First-principles data

When TiNi3Ge2 in P63/mmc is calculated with r²SCAN, the lattice parameter along the a axis is 4.004 Å and the c-axis length is 10.86 Å.

When a Rh atom occupying a Co lattice site (RhCo) in MgLa2Co2 in P4/mbm (1 out of 12) is calculated with r²SCAN, the lattice parameter along the a axis is 7.747 Å, the c-axis length is 3.991 Å, the average distance from the impurity site to its closest neighbour is 2.560 Å and the relative change in volume per atom is 7.400 %.